Computed values

HSE06 gives niobium at the hafnium position neighboring yttrium at the hafnium position (Nb_Hf–Y_Hf) in baddeleyite-type hafnium(IV) oxide (charge +1, spin 1/2, about C1 symmetry, nucleus: O with 3 Hf at 2.06 to 2.17 Å, 2.62 Å from the atom with the most spin) a ¹⁷O A_iso of -15.4 MHz, an anisotropic ¹⁷O hyperfine coupling constant b (A∥ = a + 2b) of -15.2 MHz, a ¹⁷O quadrupolar coupling constant C_Q of -1.33 MHz, a quadrupole asymmetry parameter of 0.81, a net spin within the atom's Voronoi cell of 0.089 electrons and a N_s↑ − N_s↓ in the atom's PAW sphere of 0.003 electrons.

PBEsol gives the band of the O-H stretch of OH bonded to two La (one mode per cell) at the reacting site after the step O-H* + MoO2Cl2 → O-MoO2Cl* + HCl on hydroxylated h-La2O3(0001) slab carrying 10.0 OH groups per nm² (simulation cell of 1.2 nm²) (remark: not checked against measurements; one of several forms of this termination; the product may have lower forms; rough, from few k-points) an IR intensity per cell summed over both in-plane directions of 20 km/mol.

r2SCAN ΔSCF gives aluminum at the zinc position neighboring nitrogen at the selenium position (Al_Zn–N_Se) in zinc monoselenide (charge 0, atom: Zn with 1 N at 2.02 Å and 3 Se at 2.53 to 2.55 Å, 2.0 Å from the defect) (remark: such values missed their lab check, which had only other elements) a Zn 2p core-level shift relative to the perfect crystal of -0.12 eV, an initial-state Zn 2p binding-energy shift with respect to the pristine crystal of -0.23 eV and a ΔE_B(Zn 2p) due to final-state effects (vs. the pristine host) of 0.11 eV.

r2SCAN gives a Ga atom (bonded to 4 O; 3.73 Å from the defect) at interstitial H (charge +1; as a hydroxyl; nearest metals Ga at 2.4 Å, Ga at 2.5 Å, Ga at 2.7 Å, Ga at 2.7 Å and In at 3.5 Å) in amorphous InGaO_x (In/Ga = 1/5) (remark: not checked against measurements; a learned potential made the glass; includes a lasting rearrangement of the glass; without the cell's charged background, about 0.2 eV higher per unit of positive charge; with the core hole its sign may differ) an initial-state Ga 1s core-level shift (CLS) from the mean Ga binding energy in the defect-free film of 0.38 eV and an initial-state ΔBE(Ga 1s) vs. the same atom without the defect of -0.10 eV.

PBEsol ΔSCF on r2SCAN+rVV10 geometries predicts that a C atom (bonded to 2 H, O and C) of intact adsorbed EtOH on bare amorphous Al2O3 (coverage 0.90 per nm²) (remark: one small patch, and a learned potential made the glass; at best metastable, as a reacted form is lower) has a C 1s binding energy (referenced to the vacuum level of the adsorbate-free surface, calibrated to one measured line) of 293.15 eV.

PBEsol gives P diffusion in bulk hcp Ru (remark: the same calculation in r2SCAN missed its lab check) a total activation energy for diffusion of 3.96 eV.

r2SCAN+rVV10 predicts that Ga/Gd co-doped rocksalt AlN with 16.7% Ga and 16.7% Gd on the cation sites (stress-free, Al32Ga8Gd8N48 SQS supercell, one configuration) has a CN_eff(N) of 5.0 and an average first-shell bond length of N of 2.076 angstrom.

ωB97M-V/SMD//B3LYP-D4 predicts that the third transition state in the aqueous cleavage of the Si-O bond of Si(OSiH3)(OH)F-OSiH3 (a cluster model of SiO2) by F⁻ with NH4⁺ (3 further explicit waters, etchant at 1 mol/L, its parts already together, associative path; at this point: Si-O breaks) has a Wiberg bond order between the central Si and the leaving O of 0.21, an IAO partial charge of the central Si of 2.00 e and an intrinsic atomic orbital (IAO) charge of the departing oxygen of -0.87 e.

HSE06 predicts that carbon at the oxygen position neighboring chlorine at the oxygen position (C_O–Cl_O) in m-zirconium(IV) oxide (most stable geometry for each charge state) (remark: the supercell may bias an open shell's anisotropy; unreliable, as a carrier is only weakly bound; a charge isn't stable at this strain; not checked against measurements) has a CTL (-1/-2) referenced to the valence band edge, -2% in-plane biaxial strain on (001) of 5.802 eV.

HSE06-D3//r2SCAN+rVV10 predicts that Si(100)-(2×1) with one F on each dimer atom and adsorbed HCOOH (coverage 0.85 per nm², reacted: 1 of its O on 1 Si, its C on 1 Si, inserted into a surface bond, and in the surface 1 Si-Si bond opened) (remark: not checked against measurements; other products may be lower) has an energy change on reactive adsorption of the gas-phase molecule (negative if exothermic) of -1.29 eV.

r2SCAN on HSE06 geometries gives silicon at the gallium position neighboring a vacant gallium site (Si_Ga–Va_Ga) in gallium monophosphide (charge 0, spin 1, about Cs symmetry, nucleus: P with 3 Ga at 2.35 Å, with the most spin, mean of 2 alike) a net spin within the atom's Voronoi cell of 0.562 electrons.

RPBE on r2SCAN geometries predicts that substitutional bismuth on an tantalum site in a-Ru50Ta50 (averaged over sites) (remark: the same calculation in r2SCAN missed its lab check; a learned potential made the glass; only 2 sites gave a value; sites were chosen for an easy hop of the host's atom) has a relative activation energy for vacancy hopping vs Ta (barrier difference less binding) of -0.99 eV.

r2SCAN with semicore states gives an In atom (bonded to 5 O at 2.08 to 2.27 Å) in amorphous multicomponent oxide with In, Ga and Zn cations in a mole ratio of 1:4:1 (defect-free, melt-quenched sample 5) (remark: such values missed their lab check, which had only other elements; a learned potential made the glass; the sign means little, as η is near 1) a C_Q(¹¹⁵In) of -163 MHz.

HSE06 predicts that an In atom (bonded to 4 O at 2.05 to 2.14 Å and 1 Cl at 2.55 Å; bonded to the added Cl; 1.4 Å into the amorphous InGaZnO4 from the interface) at an O vacancy with added Cl (charge +1; 0.4 Å into the amorphous SiO2 from the interface) in a stack of amorphous SiO2 on an amorphous InGaZnO4 substrate (structural model 2) (remark: one small model of the interface; includes a wider rearrangement of the stack) has a ground-state In partial charge from intrinsic atomic orbitals of 1.20 e.

LC-ωPBE-D3(BJ)/SMD//B3LYP-D4 gives the aqueous-phase attack of the HF2⁻ ion that cleaves the Si–N bond of Si(NH2)2(OH)-NHSiH3 (a cluster representing silicon nitride) (extra explicit waters: 6, etchant: 1 M, mechanism: associative) (remark: this method missed its lab check) a Gibbs free energy of the reactant complex relative to the separated reactants at 25 °C of -1.7 kJ mol⁻¹, a G(TS1) − G(separated reactants) for Si–F formation at 25 °C of 15.5 kJ mol⁻¹, a Gibbs energy change from the separated reactants to the first intermediate (adduct) at 25 °C of -33.1 kJ mol⁻¹, a TS2 free energy vs. free reactants (3 H transfers, 25 °C) of 29.1 kJ mol⁻¹, a G(INT2, adduct) − G(separated reactants) at 25 °C of 12.9 kJ mol⁻¹ and a Gibbs free energy of TS3 (Si-N bond cleavage) relative to the separated reactants at 25 °C of 23.2 kJ mol⁻¹.

LAK on r2SCAN geometries gives an In atom (neighbours O at 2.08, 2.11, 2.14 and 2.33 Å; H at 1.81 Å; nearest metal In at 3.28 Å; 1.81 Å from the defect) at an O vacancy holding two H (charge 0; as two H on metals; the missing O was bonded to 4 In; nearest metals In at 2.0 Å, In at 2.2 Å, In at 2.3 Å, In at 2.4 Å and In at 3.3 Å) in glassy In2O3 (remark: such values missed their lab check, which had only other elements; a learned potential made the glass) a C_Q(¹¹⁵In) of -268 MHz and a η (EFG) of 0.23.

r2SCAN on r2SCAN+rVV10 geometries gives a surface Pt atom (bonded to 9 Pt, and to C and W of the adsorbate; 0.2 Å above the adsorbate-free surface's top heavy atom) beside the adsorbed product of the step W(CO)5* → W(CO)4* + CO* (earlier: W(CO)6 dissociates at its bond to CO) on bare Pt(111) (coverage 0.94 per nm²) (remark: the program warned about the relaxation's electronic state; the product may have lower forms) a ground-state QTAIM charge of Pt of -0.01 e and a final-state Bader charge of Pt, including the core-hole charge of 0.08 e.

RPBE on r2SCAN geometries predicts that germanium diffusion by exchange with a vacancy in Al3Ni2 (space group #164) (substitutional on the Al site, paired with V_Al) (remark: not checked against measurements) has an impurity–vacancy binding energy (positive if attractive) of 0.20 eV.

HSE06 ΔSCF on r2SCAN+rVV10 geometries gives a surface Ti atom (bonded to 5 O, and to O of the adsorbate; 1.6 Å below the adsorbate-free surface's top heavy atom) beside the adsorbed product of the step OH* + HCOOH → O2CH* + H2O on TiO2(001) (anatase, hydroxylated, terminal OH at 4.7 nm⁻²) (surface concentration Γ = 0.78 nm⁻²) (remark: the real surface's full reconstruction is left out; its calibration, in a metal, may not carry over; the product may have lower forms; less sure for a transition metal in a compound) a Ti 2p3/2 binding energy (referenced to the vacuum level of the adsorbate-free surface, calibrated to one measured line) of 463.96 eV.

r2SCAN+rVV10 gives a free-standing (111)-cut slab of CaF₂-type CeO2 (Fm-3m) containing 5 cation planes (1 O per face in a 51 Å² surface unit cell, each replaced with 2 Cl) (remark: not checked against measurements; the k-mesh can miss a band edge) an electron affinity E_vac − E_C (bulk E_C, avg. of both faces) of 5.92 eV.

rev-vdW-DF2 gives dissociation of adsorbed CH3Cl into CH3* and Cl* on Si-terminated Mo5Si3(110) a breaking C-Cl bond distance at the TS of 2.52 angstrom, a magnitude of the imaginary frequency at the transition state in the rigid-slab approximation of 185 cm^-1, a net Bader charge of the adsorbate at the transition state of -0.39 e and a ZPVE correction to the forward barrier height of -0.11 eV.

HISS predicts that aluminum at the carbon position (Al_C) in 4H-carborundum (space group #186) (at the h site of C, total magnetic moment 2 μ_B for q = +1 and 1 μ_B for q = 0) (remark: the same atoms are lower as another defect; the spin is unsure; this method missed its lab check) has a transition level ε(+/0) measured from the VBM of 1.59 eV and a transition level ε(+/0) measured down from the CBM of 2.09 eV.

HSE06 on r2SCAN+rVV10 geometries predicts that ZrO2 with the monoclinic P21/c structure, Eu acceptors on 12.5% of the cation sublattice, O-site vacancies (3.12%) providing charge compensation (stress-free, Zr28Eu4O62 SQS supercell, one configuration) (remark: not checked against measurements; a more distorted form of the stress-free polar phase is lower) has an energy relative to the polar o-phase (Pca2_1) of -46.7 meV per formula unit.

PBEsol on rescaled r2SCAN geometries gives a single O atom inserted into amorphous W50Si20N30 (ensemble average over cells, no zero-point contribution) (remark: not checked against measurements; an unconverged hop may be higher; for H in metallic glasses such barriers are mostly above the measured ones; a learned potential made the glass) an activation energy Q_p for permeation from gaseous triplet O2 on a per-atom basis of -0.63 eV and an E_a for diffusion of 2.56 eV.

r2SCAN with semicore states gives an O atom (bonded to 3 In at 2.10 to 2.16 Å) in amorphous InGaO_x (In/Ga = 3/1) (defect-free, melt-quenched sample 6) (remark: such values missed their lab check; a learned potential made the glass) a NQCC C_Q for ¹⁷O of 3.95 MHz.

r2SCAN gives an O atom (bonded to 2 Ga and 2 Zn; to 1 Ga and 3 Zn without the defect; 3.52 Å from the defect) at interstitial H (charge -1; as a hydroxyl; nearest metals Zn at 2.4 Å, Zn at 2.5 Å, Ga at 2.6 Å, Ga at 2.7 Å and Zn at 2.7 Å) in amorphous GaZnO_x (Ga/Zn = 1/1) (remark: such values missed their lab check; a learned potential made the glass; metals trap two of the electrons; includes a lasting rearrangement of the glass) a NQCC C_Q for ¹⁷O of -3.84 MHz and a η (EFG) of 0.47.

G0W0@ωB97X-D3(BJ)//ωB97X-D3(BJ) predicts that gaseous CaBr2 (name: calcium dibromide) (remark: not checked against measurements) has a vertical ionization energy from occupied level 2 (counted from the HOMO, degenerate levels as one) of 10.7 eV, a vertical ionization energy from occupied level 3 (counted from the HOMO, degenerate levels as one) of 11.5 eV and a vertical ionization energy from occupied level 4 (counted from the HOMO, degenerate levels as one) of 22.6 eV.

RPBE//rev-vdW-DF2 predicts that the reaction Ti(C6H6)2* → Ti(C6H6)* + C6H6* on Si-terminated C54-TiSi2(111) precovered with 7.7 CH3 per nm² (1.82 nm² cell) (remark: the surface itself rearranges; it binds differently on the clean surface; the clean surface's value is doubtful) has an E_TS(covered) − E_TS(clean), both relative to the gas phase of 1.65 eV.

r2SCAN on HSE06 geometries gives Ag on Zn's site next to a vacancy of Zn in wurtzite ZnO (space group P63mc) (charge 0, spin 1/2, about Cs symmetry, nucleus: Zn with 4 O at 1.96 to 1.98 Å, 4.39 Å from the atom with the most spin, mean of 2 alike) (remark: the sign means little, as η is near 1) an eQV_zz/h (⁶⁷Zn) of -2.63 MHz.

r2SCAN+rVV10 predicts that initially bare Rh(100), after adsorbing 7.0 I per nm² (1.15 nm² cell) (remark: its electronic state is in doubt; r2SCAN+rVV10's magnetism here may be an artefact) has a q_I from Bader charge analysis, averaged over added I with 4 Rh in the first coordination shell of -0.09 e and an average I–Rh bond length of added I bonded to 4 Rh of 2.702 angstrom.

r2SCAN on HSE06 geometries predicts that Al on Ga's site next to Li on Ga's site in wurtzite GaN (space group P63mc) (charge -1, spin 1/2, about C1 symmetry) has a summed spin population Σρ(Al) of 0.00 electrons, a summed spin population Σρ(Ga) of -0.02 electrons, a summed spin population Σρ(Li) of 0.01 electrons and a summed spin population Σρ(N) of 1.01 electrons.

PBEsol gives perovskite BaTiO3 with 2 Gd for Ba and 1 Ba vacancy in 8 formula units (lowest arrangement found, stress-free, space group P4mm, pseudocubic axes a ≤ b ≤ c, single domain at 0 K and fixed strain) (remark: the same calculation in r2SCAN+rVV10 missed its lab check; functionals give different forms of the perovskite cell; the cell is polar, so this may be a frozen ferroelectric's response) an average static permittivity ⟨ε_s⟩ of 45.1, an ε_a(0) of 58.9, a static permittivity ε_b of 58.9 and an ε_c(0) of 17.4.